crystal; symmetry; functional; calculated band gap [eV]
ordered Hf0.25Zr0.75O2; Amm2, no. 38; hybrid DFT (HSE06); 5.80
PtSSe; C2/m, no. 12; rev-vdW-DF2; 0.00